According to r2SCAN, HgCdSeTe (space group Pmm2) ([001], [010] shear strain component = +5.4%) has a mean distance to the nearest neighbour of 2.719 Å, a shortest distance from Cd to its first shell of neighbours of 2.682 Å and a longest distance from Cd to its first shell of neighbours of 2.824 Å. According to LDA, ZnNaCO₃F (space group P-6m2) has a formation energy of -1.95 eV per atom. At the PET-OMat-S+D3(BJ) (machine-learned potential) level, NbTaP₂ (space group Imm2) (+2% (100) biaxial strain) shows a lowest optical phonon at the zone centre (negative if imaginary) of 159.3 cm⁻¹. According to PET-OMAD-S (machine-learned potential), Sn₃Ag₇Au₂ (space group Amm2) ([010], [100] shear strain component = +3.6%) has an energy relative to the unstrained cell of 0.989 meV/atom and a shear stress of 0.539 GPa.